Task: estimate the DFT (r2SCAN) result for Au2KP [I-42d] (+1.5% (001) biaxial strain, out-of-plane dimension fixed).
Answer: mean distance to the closest neighbouring atom 2.680 angstrom and maximum first-shell K–neighbour separation r_max 4.158 angstrom

Task: estimate the DFT (r2SCAN) result for ordered Cu2Zn0.5Hg0.5SnSe3Te [Cm] (+3% axial strain along [010] at fixed cross-section).
Answer: mean distance to the closest neighbouring atom 2.503 angstrom, shortest Sn–X distance (X in the first shell) 2.587 angstrom and maximum first-shell Sn–neighbour separation r_max 2.811 angstrom

Task: estimate the DFT (r2SCAN) result for TiCoIrCu [P4222] (on the lattice of TiCoIrAl) (remark: doubtful).
Answer: mean distance to the closest neighbouring atom 2.564 angstrom and mean distance between the copper site and the 8 closest atoms 2.590 angstrom

Task: estimate the DFT (r2SCAN) result for Cu3Cr [Pm-3m] (at the lattice parameters of CrIr3).
Answer: mean distance to the closest neighbouring atom 2.696 angstrom and mean distance between the copper site and the 12 closest atoms 2.696 angstrom

Q: What does DFT (r2SCAN) give for W2Cr5 [I4/mmm] (at the lattice parameters of Nb5W2)?
A: The mean distance to the closest neighbouring atom is 2.795 angstrom and the mean first-shell distance ⟨R⟩ for the Cr site is 2.915 angstrom.

Q: What does DFT (r2SCAN) give for MgTiRh4Zn2 [P4/mmm] (+3.6% shear strain between [100] and [001])?
A: The mean distance to the closest neighbouring atom is 2.567 angstrom, the shortest Ti–X distance (X in the first shell) is 2.556 angstrom and the maximum first-shell Ti–neighbour separation r_max is 2.653 angstrom.

Task: estimate the rev-vdW-DF2 result for CoFCl [P21/m] (spins up-up-down-down).
Answer: mean distance to the closest neighbouring atom 2.122 angstrom

Task: estimate the DFT (PBEsol) result for MnCN2 [P-6m2] (at the lattice parameters of FeCN2).
Answer: mean distance to the closest neighbouring atom 1.458 angstrom and mean distance between the manganese site and the 6 closest atoms 2.109 angstrom

Task: estimate the hybrid DFT (HSE06) result for Ga2B2P3Sb [R3m] (+4.5% (0001) biaxial strain, out-of-plane dimension fixed).
Answer: mean distance to the closest neighbouring atom 2.159 angstrom, shortest Ga–X distance (X in the first shell) 2.361 angstrom and maximum first-shell Ga–neighbour separation r_max 2.382 angstrom

Task: estimate the DFT (r2SCAN) result for PdCs2S2 [Immm] (at the lattice parameters of Cs2PdSe2).
Answer: mean distance to the closest neighbouring atom 2.937 angstrom and mean distance between the sulfur site and the 2 closest atoms 2.451 angstrom

Q: What does DFT (r2SCAN) give for Cd2Ag2La [I4/mmm] (at the lattice parameters of LaAg2Sn2)?
A: The mean distance to the closest neighbouring atom is 2.920 angstrom and the mean distance between the cadmium site and the 5 closest atoms is 2.774 angstrom.

Q: What does DFT (PBEsol) give for Sn3AgAu3 [Cm] (at the lattice parameters of Ni3AgSn3)?
A: The mean distance to the closest neighbouring atom is 2.549 angstrom and the mean first-shell distance ⟨R⟩ for the Au site is 2.677 angstrom.

Q: What does DFT (r2SCAN) give for Cu6CaAs2 [P4/mmm] ([110], [001] shear strain component = +1.12%)?
A: The mean distance to the closest neighbouring atom is 2.503 angstrom.

Task: estimate the hybrid DFT (HSE06) result for Sc2S2Te [Immm] (+3% biaxial strain in the (001) plane, other dimensions held).
Answer: mean distance to the closest neighbouring atom 2.656 angstrom, shortest Te–X distance (X in the first shell) 2.950 angstrom and maximum first-shell Te–neighbour separation r_max 2.950 angstrom

Task: estimate the DFT (r2SCAN) result for MnCo2Cu4Pt [Fmm2] (on the lattice of MnCo2Ni4Pt).
Answer: mean distance to the closest neighbouring atom 2.503 angstrom and mean distance between the copper site and the 12 closest atoms 2.546 angstrom

Q: What does hybrid DFT (HSE06) give for wurtzite MgTe ([1-100], [11-20] shear strain component = +1.8%)?
A: The mean distance to the closest neighbouring atom is 2.792 angstrom, the shortest Mg–X distance (X in the first shell) is 2.792 angstrom and the maximum first-shell Mg–neighbour separation r_max is 2.801 angstrom.

Task: estimate the DFT (PBEsol) result for FeTe [Fm-3m] (at the lattice parameters of GaTe).
Answer: mean distance to the closest neighbouring atom 2.896 angstrom and mean distance between the iron site and the 6 closest atoms 2.896 angstrom

Q: What does hybrid DFT (HSE06) give for AlCuSSe [I2_12_12_1] (+3% (010) biaxial strain, out-of-plane dimension fixed)?
A: The mean distance to the closest neighbouring atom is 2.361 angstrom, the shortest Cu–X distance (X in the first shell) is 2.402 angstrom and the maximum first-shell Cu–neighbour separation r_max is 2.505 angstrom.

Q: What does hybrid DFT (HSE06) give for Al2MgGeO6 [R3] (at the lattice parameters of MgAl2SnO6)?
A: The mean distance to the closest neighbouring atom is 1.915 angstrom and the mean distance between the germanium site and the 6 closest atoms is 1.933 angstrom.

Q: What does r2SCAN+D3(BJ) give for ordered TiSnS3.5Se0.5 [P3m1] (at the lattice parameters of Hf2Sn2S7Se)?
A: The mean distance to the closest neighbouring atom is 2.536 angstrom and the mean distance between the titanium site and the 6 closest atoms is 2.482 angstrom.

Task: estimate the DFT (r2SCAN) result for Au4NiY [F-43m] (at the lattice parameters of YPdAu4).
Answer: mean distance to the closest neighbouring atom 2.874 angstrom and mean distance between the nickel site and the 16 closest atoms 3.230 angstrom

Task: estimate the DFT (PBEsol) result for TaTi2 [Fd-3m] (on the lattice of TaV2).
Answer: mean distance to the closest neighbouring atom 2.637 angstrom and mean distance between the titanium site and the 6 closest atoms 2.493 angstrom

Task: estimate the hybrid DFT (HSE06) result for ZrMnY2S6 [R3] (+1.6% (10-10) biaxial strain, out-of-plane dimension fixed).
Answer: mean distance to the closest neighbouring atom 2.589 angstrom, shortest Zr–X distance (X in the first shell) 2.532 angstrom and maximum first-shell Zr–neighbour separation r_max 2.640 angstrom

Q: What does DFT (r2SCAN) give for Co2MnSi [Fm-3m] (at the lattice parameters of MnRh2Si)?
A: The mean distance to the closest neighbouring atom is 2.578 angstrom and the mean distance between the cobalt site and the 8 closest atoms is 2.578 angstrom.